Simulation summary

r2SCAN on HSE06 geometries predicts that Zn on Si's site next to interstitial Fe in diamond cubic Si (space group Fd-3m) (charge 0, spin 2, about Cs symmetry) has a spin population summed over all Fe atoms of 2.85 electrons, a spin population summed over all Si atoms of 1.04 electrons and a spin population summed over all Zn atoms of 0.10 electrons.